Simulation summary

(111) surface of TiN with a full oxygen overlayer where the next nitrogen layer would lie and hydrogen on every third oxygen atom, O atom (in HO2; bonded to O, and to Ti of the surface) of reacted O2 (turned into HO2 (with H from the slab, on Ti)), coverage 1.08 per nm² by RPBE ΔSCF on r2SCAN+rVV10 geometries (remark: not checked against measurements; an idealized termination; other products may be lower) → work-function-corrected O 1s binding energy shift vs. O with 2 bonded H neighbours in H2O vapour (Φ of the adsorbate-free surface added) -4.93 eV
hydroxylated α-Al2O3(0001) termination with 15.3 μ-OH/nm², Hf atom (bonded to 4 Br, and to 3 O of the surface) of intact adsorbed HfBr4, coverage 0.73 per nm² by r2SCAN ΔSCF on r2SCAN+rVV10 geometries (remark: its lab check passed, but had no case like this; its calibration, in a metal, may not carry over; less sure for a transition metal in a compound) → Hf 4f7/2 binding energy (referenced to the vacuum level of the adsorbate-free surface, calibrated to one measured line) 21.32 eV
SiClOH adsorbed on Ru/Si-terminated CsCl-type RuSi(110) by optB88-vdW//rev-vdW-DF2 (remark: the same calculation in rev-vdW-DF2 missed its lab check) → formation energy referenced to gas-phase H2O, SiH4, HCl and H2 -2.74 eV
monoclinic HfZrO4 (hafnium zirconium oxide) (#7), C substituting for O adjacent to the O vacancy, polar orthorhombic phase, Hf and Zr in alternate (001) planes, charge -1, spin 1/2, on the O site with 1 Hf and 2 Zr at a mean 2.11 Å and the O site with 2 Hf and 2 Zr at a mean 2.19 Å, about C1 symmetry, nucleus: O with 2 Hf at 2.03 to 2.12 Å and 1 Zr at 2.17 Å, 3.19 Å from the atom with the most spin by r2SCAN on HSE06 geometries (remark: this charge is never the stable one) → electric quadrupole interaction constant eQV_zz/h of O-17 1.36 MHz, site spin magnetisation (Voronoi-cell integration) 0.044 electrons
gaseous NiO2, name: nickel dioxide by ωB97M-V//ωB97X-D3(BJ) (remark: not checked against measurements; a ground state's spin is unsure) → vertical ionization potential 11.00 eV
HF on the aminated (001) surface of monoclinic HfO2, carrying 3.8 bridging NH2 and 3.8 bridging OH groups per nm², coverage 0.95 per nm², intact by RPA+rSE@PBEsol//r2SCAN+rVV10 (remark: not checked against measurements; the surface is metastable, as it has a lower form; at best metastable, as a reacted form is lower in r2SCAN+rVV10) → E_ads (negative for stable adsorption) -0.41 eV
amorphous indium gallium zinc oxide with an atomic ratio of In:Ga:Zn = 2:1:1, In atom (neighbours O at 2.07, 2.08, 2.12, 2.21, 2.29 and 2.41 Å; nearest metal In at 3.18 Å), defect-free, quenched sample 5 by HSE06 ΔSCF on r2SCAN geometries (remark: not checked against measurements; a learned potential made the glass) → In 3d binding energy relative to the average for indium in the defect-free film -0.22 eV
structural model 3 of SiO2 on (001)-oriented Si, Si atom (bonded to 1 Cl at 2.07 Å and 3 Si at 2.30 to 2.37 Å; bonded to the added Cl; 0.9 Å into the Si from the interface) at a Si dangling bond (backed by three Si, a centre of the Pb family) with added Cl (charge 0; 0.2 Å into the Si from the interface) in a stack by r2SCAN ΔSCF on HSE06 geometries (remark: atoms' shifts narrowly missed their lab check; one small model of the interface; the frozen core made Si's shifts 12% too large in test molecules) → Si 2p core-level shift relative to the mean binding energy inside defect-free Si 0.72 eV
amorphous indium gallium oxide with an atomic In:Ga ratio of 3:1, In atom (bonded to 6 O; to 5 O without the defect; 3.70 Å from the defect) at an O vacancy holding one H (charge +1; as H on metal; the missing O was bonded to 3 In and 1 Ga; nearest metals In at 2.1 Å, In at 2.4 Å, In at 2.5 Å, Ga at 3.2 Å and Ga at 3.4 Å) by DFT (r2SCAN) (remark: such values missed their lab check, which had only other elements; a learned potential made the glass; includes a lasting rearrangement of the glass) → ¹¹⁵In quadrupolar coupling constant C_Q 236 MHz, η_Q 0.81
Si, substitutional S atom, charge +1, spin 1/2, about C3v symmetry, nucleus: Si with 4 Si at 2.36 Å, 5.87 Å from the atom with the most spin, mean of 9 alike by hybrid DFT (HSE06) (remark: the isotropic part lacks core polarization) → ²⁹Si A-tensor principal component of least magnitude -12.4 MHz, intermediate-magnitude principal value of the ²⁹Si hyperfine tensor -12.5 MHz, largest-magnitude principal value of the ²⁹Si hyperfine tensor -13.7 MHz
nitrided SiO2/4H-SiC(11-20), N atom (bonded to 3 Si at 1.69 to 1.85 Å; 1.7 Å from the defect's centre; 0.8 Å into the 4H-SiC from the interface) at a Si dangling bond (backed by two C and one N) (charge +1; 0.9 Å into the 4H-SiC from the interface) in a stack by HSE06 ΔSCF (remark: atoms' shifts narrowly missed their lab check; one small model of the interface) → N 1s binding energy shift with respect to the same atom without the defect 1.11 eV
LaMg2Cu9 (P63/mmc), r2SCAN structure by LAK + Boltzmann transport with a constant relaxation time (remark: the same calculation in r2SCAN missed its lab check on Hall coefficients for a constant mean free path) → ordinary low-field Hall coefficient R_H for B ∥ a at 295 K (negative for electrons) 3.94 ×10⁻¹⁰ m³/C, ordinary part of the weak-field Hall coefficient at 295 K for H//c (R_H < 0 if electron-like) -3.77 ×10⁻¹⁰ m³/C, direction-averaged ordinary low-field Hall coefficient R_H at 295 K (negative for electrons) 1.37 ×10⁻¹⁰ m³/C
H on Se's site in free-standing monolayer PdSe2 (pentagonal) by rev-vdW-DF2 (remark: such values missed their lab check) → charge-state transition level (0/+1) referenced to the VBM 0.33 eV, charge-state transition level (0/+1) under the CBM 1.06 eV, (+1/0) transition level referenced to vacuum -5.26 eV, charge-state transition level (-1/0) referenced to the VBM 0.76 eV, charge-state transition level (-1/0) under the CBM 0.63 eV, (0/-1) transition level referenced to vacuum -4.83 eV
the aqueous cleavage of the Ga-N bond of GaCl2(H2O)-NH2 (a cluster model of GaN) by HBr, 3 further explicit waters, etchant at 1 mol/L, its parts already together, a path on which the metal first binds the new group by ωB97M-V/C-PCM//B3LYP-D4 (remark: this method missed its lab check; includes the metal's uptake of water; the metal may hold too few waters) → relative Gibbs energy of the pre-reactive complex (25 °C, separated reactants as zero) -8.6 kJ mol⁻¹, free energy of the Ga–Br bond-forming transition state TS1 relative to the isolated reactants at 25 °C 10.1 kJ mol⁻¹, Gibbs energy with respect to the infinitely separated reactants of the intermediate with the bond intact and a new group other than water coordinated to the metal at 25 °C -13.5 kJ mol⁻¹, ΔG‡ of the second TS (Ga–N scission with H transfer, 25 °C) measured from the separated reactants 38.3 kJ mol⁻¹, relative free energy of the product complex (PC) at 25 °C, with the sum of the isolated reactants set to zero -33.2 kJ mol⁻¹
polar orthorhombic (Pca21) ZrO2 with Sb on 12.5% of the cation sites and compensating vacancies on 3.12% of the O sites, stress-free, one quasi-random Zr28Sb4O62 cell, uniform polarization reversal with the polar and spacer layers swapping roles by DFT (r2SCAN) (remark: not checked against measurements) → barrier height for polarization switching 39.0 meV per formula unit, energy of the switched state referenced to the as-built state, dopants staying on the same sites 35.1 meV per formula unit, spontaneous polarization P_s (half the switched charge along c) 35.7 μC cm⁻²
free pair of neutral helium and zirconium atoms, lowest electronic state found, relative to the separate atoms by scalar-relativistic LDA (remark: not checked against measurements) → interatomic potential energy U(r) at r = 0.07 Å 9536.0 eV, interatomic potential energy U(r) at r = 0.1 Å 5577.9 eV, interatomic potential energy U(r) at r = 0.125 Å 3868.3 eV, interatomic potential energy U(r) at r = 0.15 Å 2803.8 eV, interatomic potential energy U(r) at r = 0.2 Å 1625.2 eV, interatomic potential energy U(r) at r = 0.25 Å 1045.6 eV
GaN(10-10) surface without adsorbates, neutral Y atom on Ga's site, 1.32 nm² cell by rev-vdW-DF2//r2SCAN+rVV10 (remark: r2SCAN+rVV10 missed its lab check) → ΔE_seg(L6→L1, the top layer), negative for favourable segregation -1.51 eV, 6th-to-2nd-layer segregation energy, negative when segregation is favoured -0.25 eV, total-energy difference E_3rd layer − E_6th layer -0.35 eV, E_seg, 6th → 4th layer (negative if favorable) -0.02 eV
Lu-substituted GaN in the layered hexagonal phase, kept flat, with Lu at 4.17% cation-site occupancy, stress-free, one quasi-random Ga46Lu2N48 cell by DFT-LDA (remark: not checked against measurements) → a-axis lattice constant 3.305 Å, c 4.658 Å
the reaction RhO(Cp)* → Rh(Cp)* + O* on Rh(211) by harmonic transition-state theory on RPBE//rev-vdW-DF2 (remark: a bond is so stretched that an adsorbate may be little more than its pieces; the barrier may be far too high, as the path may not begin at the reactant's lowest pose) → base-10 logarithm of the forward reaction rate constant in s⁻¹ at 200 °C 7.8, base-10 logarithm of the forward reaction rate constant in s⁻¹ at 300 °C 8.8, base-10 logarithm of the forward reaction rate constant in s⁻¹ at 400 °C 9.4
amorphous indium gallium zinc oxide with an atomic ratio of In:Ga:Zn = 4:1:1, O atom (neighbours In at 2.06 Å (which has 5 O), In at 2.09 Å (5 O), In at 2.11 Å (5 O)), defect-free, quenched sample 1, 1 eV broadening, energy scale calibrated to ZnO's measured peak by LAK with a full core hole on r2SCAN geometries (remark: not checked against measurements; a learned potential made the glass) → X-ray absorption cross-section σ at O K-edge peak 1 of 2 0.76 Mb, σ_peak (O K-edge, 2nd of 2 peaks) 0.70 Mb
AlN(0001) surface with 75% of the surface Al sites terminated by NH2 and 25% by NH3, band of the Al-N stretch of NH2 bonded to Al (mixed with the motion of the slab's own bonds; wag of NH2 bonded to Al; the lower in wavenumber of 2 such; 11 modes per cell), 1.0 nm² cell by rev-vdW-DF2 (remark: the slab has an unscreened polarization field) → intensity-weighted harmonic frequency ΣI_iω_i/ΣI_i 637 cm^-1
CH3C(CH)OH adsorbed on Co/Si-terminated CoSi2(110) by rev-vdW-DF2 → minimum adsorbate–surface C–Si distance 1.87 Å, minimum adsorbate–surface C–Co distance 2.15 Å, d_C–H of the adsorbed species 1.10 Å, largest C-C bond length inside the adsorbate 1.49 Å, d_C–O of the adsorbed species 1.33 Å, d_O–H of the adsorbed species 0.99 Å
the gas-phase dissociation W(OMe)2 → W(OMe) + OCH3 by CCSD(T)//ωB97X-D3(BJ) (remark: not checked against measurements; a ground state's spin is unsure) → bond dissociation energy D_0 5.19 eV
Rh5Ga2As (Pbam), r2SCAN structure, axes c < a < b by LAK → ρλ along the a axis at constant λ 18.9 ×10⁻¹⁶ Ω m², ρ₀λ product along b (constant mean free path approximation) 21.6 ×10⁻¹⁶ Ω m², ρ₀λ product along c (constant mean free path approximation) 14.5 ×10⁻¹⁶ Ω m², resistivity × mean free path (constant MFP, based on direction-averaged conductivity) 17.8 ×10⁻¹⁶ Ω m²